DFT results

Within r2SCAN+SOC, electrons in Sr5Te4Se (space group I4/mmm) is found to have a S at carrier concentration 1e+18 cm⁻³ and T = 600 K of -571 μV/K, a S at carrier concentration 1e+19 cm⁻³ and T = 600 K of -374 μV/K, a S at carrier concentration 1e+20 cm⁻³ and T = 600 K of -186 μV/K and a S at carrier concentration 1e+21 cm⁻³ and T = 600 K of -55 μV/K.
Within HSE06+SOC, holes in trigonal BaMg2Sb2 (space group P-3m1, no. 164) is found to have a S at carrier concentration 1e+18 cm⁻³ and T = 600 K of 526 μV/K, a S at carrier concentration 1e+19 cm⁻³ and T = 600 K of 331 μV/K, a S at carrier concentration 1e+20 cm⁻³ and T = 600 K of 155 μV/K and a S at carrier concentration 1e+21 cm⁻³ and T = 600 K of 56 μV/K.